compound	system	functional	remark	initial-state Ga 1s core-level binding energy shift relative to the Ga average in the defect-free film [eV]	initial-state gallium 1s core-electron binding energy minus that of the same atom without the defect [eV]
amorphous gallium zinc oxide with an atomic Ga:Zn ratio of 2:1	Ga atom (bonded to 4 O; 3.54 Å from the defect) at an O vacancy with one H 2.0 Å away (charge -1; as H on metal; the missing O was bonded to 2 Ga and 2 Zn; the metals nearest to the vacant site are Ga at 1.5 Å, Zn at 1.6 Å, Ga at 2.0 Å, Zn at 2.7 Å and Zn at 2.8 Å)	DFT-r2SCAN	not checked against measurements; a learned potential made the glass; metals trap two of the electrons; without the cell's charged background, about 0.2 eV higher per unit of positive charge; with the core hole its sign may differ	-0.17	0.20
amorphous indium gallium oxide with an atomic In:Ga ratio of 1:2	Ga atom (bonded to 5 O; 3.50 Å from the defect) at an O vacancy (charge +2; the missing O was bonded to 3 Ga; nearest metals Ga at 1.9 Å, Ga at 2.2 Å, Ga at 2.6 Å, In at 2.8 Å and Ga at 3.1 Å)	DFT-r2SCAN	not checked against measurements; a learned potential made the glass; includes a lasting rearrangement of the glass; without the cell's charged background, about 0.2 eV higher per unit of positive charge; with the core hole its sign may differ	-0.25	-0.09
amorphous 1:4:1 indium-gallium-zinc oxide	Ga atom (bonded to 5 O; 3.84 Å from the defect) at an O vacancy holding one H (charge +1; as H on metal; the missing O was bonded to 1 In, 2 Ga and 1 Zn; nearest metals Ga at 1.8 Å, In at 2.3 Å, Ga at 2.8 Å, Zn at 2.9 Å and Zn at 3.2 Å)	DFT-r2SCAN	not checked against measurements; a learned potential made the glass; without the cell's charged background, about 0.2 eV higher per unit of positive charge; with the core hole its sign may differ	0.24	0.21
non-crystalline Ga2O3	Ga atom (bonded to 5 O; 4.00 Å from the defect) at an O vacancy holding one H (charge -1; as H on metal; the missing O was bonded to 3 Ga; nearest metals Ga at 1.4 Å, Ga at 1.5 Å, Ga at 2.6 Å, Ga at 2.8 Å and Ga at 3.4 Å)	DFT-r2SCAN	not checked against measurements; a learned potential made the glass; the structure isn't a minimum in HSE06; metals trap two of the electrons; without the cell's charged background, about 0.2 eV higher per unit of positive charge; with the core hole its sign may differ	-0.01	-0.17